Within r²SCAN+rVV10, a (210)-oriented surface of Pb<sub>3</sub>SiTe<sub>4</sub> [Pm-3m, no. 221] (remark: perhaps lowered by a distortion) is found to have a surface energy per unit area of 0.3 J/m2.

A (101)-oriented surface of pyroxene-type BiGaO<sub>3</sub> was studied in DFT (r2SCAN), where its surface energy per unit area equals 0.7 J/m2.

A (100)-oriented surface of NaPd<sub>5</sub>Si<sub>2</sub> [Immm, no. 71] was studied in DFT (r2SCAN), where its surface energy per unit area equals 1.2 J/m2.

Within DFT (r2SCAN), a (0001)-oriented surface of Th<sub>3</sub>AsN<sub>3</sub> [R-3, no. 148] is found to have a surface energy per unit area of 1.1 J/m2.

A (112)-oriented surface of CaRu<sub>2</sub>GeN [Cmcm, no. 63] was studied in DFT (r2SCAN), where its surface energy per unit area equals 1.3 J/m2.

Within DFT (r2SCAN), the (211) surface of Sc4Ir7Ge6 [Im-3m] is found to have a surface energy per unit area of 1.9 J/m2.

Within DFT (r2SCAN), the (211) surface of AlV2O4 [Fd-3m] is found to have a surface energy per unit area of 1.9 J/m2.

The (021) surface of Rb5TlSe4 [Pmmn] was studied in r²SCAN+rVV10, where its surface energy per unit area equals 0.3 J/m2.

The (001) surface of Y6Ir5 [I4/mmm] was studied in DFT (r2SCAN), where its surface energy per unit area equals 0.8 J/m2.

The (0001) surface of BaGdZn2Ge2 [P-3m1] was studied in DFT (r2SCAN), where its surface energy per unit area equals 0.8 J/m2.

Within r²SCAN+rVV10, a (001)-oriented surface of CuScSe<sub>2</sub> [Pnma, no. 62] is found to have a surface energy per unit area of 0.6 J/m2.

Within DFT (r2SCAN), a (101)-oriented surface of CaPtGe [Pnma, no. 62] is found to have a surface energy per unit area of 0.8 J/m2.

A (011)-oriented surface of MnFeP<sub>2</sub> [Pmc2<sub>1</sub>, no. 26] was studied in DFT (r2SCAN), where its surface energy per unit area equals 1.3 J/m2.

Within DFT (r2SCAN), the (101) surface of LiScO2 [I41/amd] is found to have a surface energy per unit area of 1.1 J/m2.

Within r²SCAN+rVV10, the (001) surface of monoclinic Cu2GeS3 [Cc] (remark: may be polar) is found to have a surface energy per unit area of 0.6 J/m2.

Within DFT (r2SCAN), the (312) surface of Mo6ZnSi [Pm-3] is found to have a surface energy per unit area of 3.0 J/m2.